Simulation summary

- Ta at the coincidence interface of Rh(111) with N-terminated TiN(111), one solute atom per 1.00 nm², matched at 16:13 surface cells, rotated by 13.9°, TiN strained by -0.4% and -0.4%: DFT-PBEsol (remark: not checked against measurements; an idealized interface, with no sites tried inside the TiN) segregation energy from a substitutional site in bulk Rh (negative if bound) (most stable site) -1.20 eV
- hexagonal BN, C$_{B}$–N$_{B}$ complex, at the measured lattice, charge -1, atom: N with 2 N at 1.45 to 1.46 Å, part of the defect: PBEsol ΔSCF on r²SCAN geometries (remark: such values missed their lab check) core-level N 1s binding-energy shift (relative to the perfect crystal) -1.82 eV